{"formula": "AlF2 adsorbed on Ru(0001)", "xc": "rev-vdW-DF2", "minimum adsorbate–surface Al–Ru distance [Å]": 2.59, "minimum adsorbate–surface F–Ru distance [Å]": 2.32, "longest aluminum-fluorine bond length in the adsorbate [Å]": 1.74}